Computed values

r2SCAN meta-GGA predicts that C54 TiSi2 with Ru substituted on Si sites at the (113) twin boundary (one solute atom per 0.72 nm², substituted for Si lying 0.6 Å from the boundary plane, a and c taken as the shortest and longest axes) (remark: not checked against measurements) has a solute segregation energy, referenced to a substitutional site in bulk TiSi2 (negative values favour segregation) of -2.44 eV. CCSD(T)//ωB97X-D3(BJ) gives the gas-phase bond fission of WOCl4(AsH3) yielding WCl4(AsH3) + O (remark: not checked against measurements; some of this molecule's thresholds have a large triples correction) a BDE at 0 K of 5.89 eV. HSE06 on r2SCAN geometries predicts that a Zn atom (bonded to 4 O; 2.40 Å from the defect) at interstitial H (charge +1; as a hydroxyl; nearest metals Zn at 2.4 Å, Zn at 2.4 Å, Zn at 2.5 Å, In at 2.7 Å and Zn at 2.8 Å) in a-InGaZnO (In:Ga:Zn = 1:1:2) (remark: such values missed their lab check; a learned potential made the glass; includes a lasting rearrangement of the glass) has a C_Q(⁶⁷Zn) of -20.4 MHz. LC-ωPBE-D3(BJ)/SMD//B3LYP-D4 gives the hydrolytic cleavage in water of the silicon–bromine bond on a halogen-etched silicon surface modeled as a Si(SiH3)3–Br cluster (direct mechanism in pure water, no adduct, 4 extra explicit H2O, alternative to the lowest-energy path found) (remark: this method missed its lab check; rough, as a constrained structure stands in for a saddle) a Gibbs free energy of activation ΔG‡ at 25 °C for the greatest climb from the reactants or any previously reached minimum of 37.3 kJ mol⁻¹. r2SCAN ΔSCF on r2SCAN+rVV10 geometries predicts that a Cl atom (bonded to Hf of the surface) of reacted NbCl5 (split into Cl4Nb (on Hf and O) and Cl (on Hf)) on pristine (-111) facet of m-HfO2 (coverage 0.76 × 10¹⁴ cm⁻²) (remark: not checked against measurements; other products may be lower) has a Cl 2p3/2 core-level shift vs. the mean of the 5 Cl atoms bonded to Nb in gas-phase NbCl5 of -3.19 eV, a Cl 2p3/2 initial-state CLS relative to the Cl bonded to Nb in the free NbCl5 molecule, mean of 5 such atoms of -2.44 eV and a screening-induced part of the Cl 2p3/2 core-level shift relative to the average of 5 Cl atoms bonded to Nb in free NbCl5 molecules of -0.75 eV. PBE0-D3(BJ) on r2SCAN+rVV10 geometries predicts that one N2 molecule in borosilicate glass (Si30B8O72 model, Si:B = 15:4) (at one cell's bottleneck, in a ring of 8 Si, 2 B and 10 O atoms, centred 1.86 Å from the nearest atom of the undisturbed glass, closest contact N to O 2.54 Å) (remark: not checked against measurements; the glass is a bond-switching model) has a permeation barrier (highest point on the lowest-barrier path through the glass, relative to the free gas) of 1.12 eV and a diffusion barrier (highest point on the lowest-barrier path through the glass, relative to the lowest-energy site) of 1.41 eV. ωB97M-V/C-PCM//B3LYP-D4 predicts that the cleavage of the Si–O bond by HF in water for the Si(OH)2F-OSiH3 cluster model of SiO2 (with 4 extra explicit water molecules and 1 M etchant, via an associative route) (remark: this method missed its lab check; the change with temperature is unreliable) has a log10 of the per-bond transition state theory rate in s⁻¹ at 80 °C in 1 M etchant of 3.9. r2SCAN+rVV10 gives the reaction Si-H + HBr → Si-Br + H2 of one molecule with one Si-H bond in Si-rich hydrogenated amorphous silicon nitride (a-SiN:H, 13 at.% H, Si52N56H16 supercell) (one typical 1.49 Å Si–H bond, bonded neighbours: 2 H and 2 N for the target Si, 1 Si for the outgoing H) (remark: not checked against measurements; the glass is a bond-switching model) an energy of the pre-reaction complex relative to the gas-phase molecule and the bare glass of 1.05 eV. ωB97M-V/C-PCM//B3LYP-D4 with no outer waters and a literature proton hydration energy predicts that the aqueous equilibrium [Zn(C10H12N2O8)]²⁻ + H2O ⇌ [Zn(C10H12N2O8)(OH)]³⁻ + H⁺ (ligand, in any protonation state: ethylenediaminetetraacetate) (remark: the same calculation in ωB97M-V/SMD missed its lab check) has an acid dissociation exponent at 25 °C of 22.8. r2SCAN on HSE06 geometries predicts that the arsenic vacancy next to gallium on the arsenic site (V_As–Ga_As) in ZB gallium monoarsenide (charge +2, spin 1/2, about Cs symmetry, nucleus: As with 4 Ga at 2.44 to 2.47 Å, 3.99 Å from the atom with the most spin, mean of 2 alike) (remark: probably depends on the cell's size; the isotropic part lacks core polarization; in a test radical the isotropic part was over 25% off the all-electron value) has a ⁷⁵As isotropic hyperfine coupling constant a_iso of 52.4 MHz and a ⁷⁵As anisotropic hyperfine constant b (A∥ = a + 2b) of 26.2 MHz. r2SCAN+rVV10 predicts that a C atom (in C4H13N2OTi; bonded to 3 H and N; one of 4 alike) of the adsorbed product of the step O-Ti(NMe2)3* + H2O → O-Ti(NMe2)2(OH)* + HNMe2 (earlier: Ti(NMe2)4 binds at O-H and loses NMe2 as HNMe2) on am-InGaZnO4 with a surface OH concentration of 6.9 per nm² (coverage 0.86 × 10¹⁴ cm⁻²) (remark: one small patch, and a learned potential made the glass; the surface is metastable, as it has a lower form; the product may have lower forms) has a C-H bond length (min) of 1.09 Å, a maximum bond distance r_max(C–H) of 1.10 Å, a d(C–N) of 1.45 Å and a vertical offset Δz from the highest non-H atom of the pre-adsorption surface of 3.5 Å. transition-state theory with Eckart tunneling on PBE0-D3(BJ)//ωB97X-D3(BJ) gives the gas-phase abstraction WH2Cp2 + O → WHCp2 + OH (remark: not checked against measurements; in ωB97M-V at 300 °C it's limited by collisions, so only an upper bound; the pair may lose H2 instead; overstated, as the saddle lies below the reactants; the pair may be trapped as a complex; strong spin-orbit coupling is left out) a common logarithm of the high-pressure limiting rate coefficient in cm³ molecule⁻¹ s⁻¹ at 100 °C of -9.2, a common logarithm of the high-pressure limiting rate coefficient in cm³ molecule⁻¹ s⁻¹ at 200 °C of -9.2, a common logarithm of the high-pressure limiting rate coefficient in cm³ molecule⁻¹ s⁻¹ at 300 °C of -9.2 and a common logarithm of the high-pressure limiting rate coefficient in cm³ molecule⁻¹ s⁻¹ at 400 °C of -9.1. rev-vdW-DF2 gives Zr in place of one Pt atom 2.3 Å below the Pt(111) surface (remark: this method missed its lab check on pure metals) a reaction energy ΔE for host + Zr(s) → Zr-substituted host + Pt(s) of -4.86 eV and a seg. energy (ref. like site at depth 4.6 Å, negative favors this site) of -0.47 eV. r2SCAN+rVV10 gives the reaction Si-O + CH3OH → Si-OCH3 + H-O of one molecule with one Si-O bond in amorphous Si2N2O (at one 1.63 Å bond picked for a low transition state, with the attacked Si bonded to 3 O and 1 N, and the leaving O to 2 Si at an angle of 122° to the bond, at the transition state) (remark: a learned potential made the glass; the attacked bond doesn't fully break) an imaginary normal-mode frequency with the remainder of the glass matrix immobilized of 1082 cm⁻¹, a Si–O distance (attacked atom to leaving atom) of 1.85 Å, a d(Si–O) between the attacked atom and the O from the molecule of 1.71 Å, a distance between the attacking molecule's oxygen and the transferring hydrogen of 1.20 Å and a distance of the transferred hydrogen atom from the leaving oxygen atom of 1.23 Å. DD-r2SCAN gives the beryllium vacancy (V_Be) in alpha-beryllium monoxide (spin state with total moment 3 μB for defect charge +1 and 2 μB for defect charge 0) (remark: such values missed their lab check) a PL band width W(0 K) for hole capture by the 0 state of 0.70 eV. r2SCAN ΔSCF gives a hydrogen interstitial next to silver replacing cadmium (H_i–Ag_Cd) in zinc blende cadmium(II) telluride (charge 0, atom: Te with 1 Ag at 2.72 Å and 3 Cd at 2.81 to 2.82 Å, 2.7 Å from the defect) (remark: such values missed their lab check, which had only other elements) an EB(Te 3d) − EB(Te 3d, perfect crystal) of -0.15 eV, a Te 3d initial-state CLS vs. defect-free bulk of -0.15 eV and a ΔEB(Te 3d) due to final-state effects (vs. the pristine host) of 0.00 eV.